* TiPtCuGa (F4̄3m): r²SCAN (remark: elastically unstable) stiffness coefficient c11 175 GPa, stiffness coefficient c12 182 GPa, stiffness coefficient c44 88.7 GPa
* BeSiAsP (I2₁2₁2₁): r²SCAN stiffness coefficient c11 162 GPa, stiffness coefficient c12 55.5 GPa, stiffness coefficient c13 57.3 GPa, stiffness coefficient c22 159 GPa, stiffness coefficient c23 56.4 GPa, stiffness coefficient c33 163 GPa